crystal  symmetry  case  functional  remark  result
tantalum nitride  P6̄m2, no. 187  H interstitial migration  RPBE on rescaled r2SCAN geometries  not checked against measurements  activation energy for migration along [001] neglecting zero-point energy 1.63 eV; energy barrier for [001] diffusion with zero-point vibrational energy from r2SCAN 1.52 eV
ruthenium  P6₃/mmc, no. 194  N interstitial migration  r2SCAN  this method missed its lab check on diffusivities  activation energy for migration along [001] neglecting zero-point energy 1.01 eV; Em along [001] (with ZPE) 1.01 eV
copper dialuminide  I4/mcm, no. 140  S interstitial migration  RPBE on rescaled r2SCAN geometries  not checked against measurements  activation energy for migration along [001] neglecting zero-point energy 0.99 eV; energy barrier for [001] diffusion with zero-point vibrational energy from r2SCAN 0.96 eV
vanadium nitride  P6̄m2, no. 187  H interstitial migration  RPBE on rescaled r2SCAN geometries  not checked against measurements  activation energy for migration along [001] neglecting zero-point energy 0.81 eV; energy barrier for [001] diffusion with zero-point vibrational energy from r2SCAN 0.71 eV